Calculated properties

PET-OMat-S (machine-learned potential) gives ZrV₂Ga₄ [I4/mmm] a bulk modulus B of 123 GPa. PBEsol gives Ta₂MoFe [Fm-3m] a bulk modulus B of 248 GPa. PET-OMAD-S (machine-learned potential) gives Y₂S₂Te [Immm] a bulk modulus B of 47 GPa. MACE-MPA-0 (machine-learned potential) gives Mg₃TiCo₃Rh [I2₁2₁2₁] a bulk modulus B of 116 GPa. HSE06 predicts that LaScHfPt₂ [F222] has a bulk modulus B of 113 GPa. PET-OMat-S (machine-learned potential) predicts that Mo12CoIr3 [Fm-3] has a bulk modulus B of 262 GPa. SevenNet-0 (machine-learned potential) predicts that Ba2CaRuFe2O9 [P-3m1] has a bulk modulus B of 121 GPa. MACE-MPA-0 (machine-learned potential) gives TaCoCuAl [P4mm] a bulk modulus B of 181 GPa. PET-MAD-S 1.6 (machine-learned potential) predicts that Sr₂Ca₃Zn₂ [C2/m] has a bulk modulus B of 18 GPa. PET-OMat-S (machine-learned potential) gives V₂Se₃ [P2₁/m] a bulk modulus B of 37 GPa. MACE-MPA-0 (machine-learned potential) gives Sc₂InS [R3m] a bulk modulus B of 67 GPa. PET-MAD-S 1.6 (machine-learned potential) gives Hg₈Zn₄Se₆Te₃S₃ [Cm] a bulk modulus B of 45 GPa. r2SCAN predicts that HfSi₂C₃ [Imm2] has a bulk modulus B of 194 GPa. PET-OMat-S (machine-learned potential) gives ScU₃Cu₈Si₈ [I4mm] a bulk modulus B of 122 GPa. PBEsol gives ZnCd₅Se₃TeS₂ [Pm] a bulk modulus B of 54 GPa. PET-MAD-S 1.6+D3(BJ) (machine-learned potential) predicts that Ta₃VS₁₀ [Pm] has a bulk modulus B of 26 GPa. r2SCAN gives Cs₂AuCuSeS [P1] a bulk modulus B of 16 GPa. PBEsol gives AgAlSSe [Cc] a bulk modulus B of 66 GPa. PET-MAD-S 1.6 (machine-learned potential) gives BaSrPbF6 [Imm2] a bulk modulus B of 69 GPa. EAM (force field) gives FePdNi₃ [P-1] a bulk modulus B of 147 GPa. PET-OMat-S (machine-learned potential) gives CoGa2Al6 [P-62m] a bulk modulus B of 82 GPa. PET-OMat-S (machine-learned potential) predicts that Ni₆AuAg₃Sn₂ [P3m1] has a bulk modulus B of 116 GPa. EAM (force field) predicts that Pd₂AuCu₄ [Cmcm] (remark: doubtful: it relaxed to a cell whose proportions differ from the given one's by over 8%) has a bulk modulus B of 142 GPa. rVV10 gives AlSe (aluminum monoselenide) [R-3m] (remark: doubtful: it relaxed to a cell whose proportions differ from the given one's by over 8%) a bulk modulus B of 31 GPa. PET-OMat-S (machine-learned potential) gives Sc₅As₃Se₃ [Pmm2] a bulk modulus B of 25 GPa. SevenNet-l3i5 (machine-learned potential) predicts that Mo₂Co₃Si₄ [Imm2] has a bulk modulus B of 169 GPa. MACE-MPA-0 (machine-learned potential) predicts that Ag₂MnSbSe₄ [Pmn2₁] has a bulk modulus B of 40 GPa. PBEsol gives Pd₄Cu₃In₂ [C2/m] a bulk modulus B of 160 GPa. EAM (force field) gives Cu₁₂AlAg₃ [Immm] (remark: doubtful: it relaxed to a cell whose proportions differ from the given one's by over 8%) a bulk modulus B of 118 GPa. PET-OMat-S (machine-learned potential) gives Pd₂CoNiSn₈ [I4/mmm] a bulk modulus B of 74 GPa. HSE06 predicts that Rh₄As₄TeSe₃ [R3] has a bulk modulus B of 146 GPa. PET-MAD-S 1.6+D3(BJ) (machine-learned potential) gives CaSnS₂ [P4/mmm] a bulk modulus B of 60 GPa.